Computed values

PtAuTe<sub>4</sub> in #12 was studied in r²SCAN+rVV10, where its shear modulus equals 33.2 GPa, its Young's modulus equals 84.4 GPa, its Poisson ratio equals 0.27, its density equals 9.79 g/cm³, its hydrostatic bulk modulus equals 57.2 GPa and its universal anisotropy index equals 1.4. Sr<sub>2</sub>Pt<sub>4</sub>In<sub>3</sub>Ge in #115 was studied in r2SCAN meta-GGA, where its interband ε2 (3 eV) equals 6.8 and its interband ε2 (5 eV) equals 5.3. Within r2SCAN meta-GGA, Rb<sub>2</sub>H(BH<sub>4</sub>) in #44 is found to have an electron effective mass of 1.30 electron masses. Within r²SCAN+U, Na<sub>3</sub>Ni<sub>2</sub>ScO<sub>6</sub> in #12 is found to have a distance to the next valence band of its spin of 0.02 eV.